Calculated properties

We ran HSE06 on r²SCAN geometries on BAs (F-43m) with Mg on 1.56% of the B sites (5.7×10²⁰ cm⁻³) (periodic array of neutral dopants, at the undoped r2SCAN lattice, no spin-orbit coupling) (remark: not checked against measurements; the mass is rough, as the band is strongly mixed) and found that its doped-to-undoped band velocity ratio at the Fermi surface, corrected for supercell band folding is 0.79.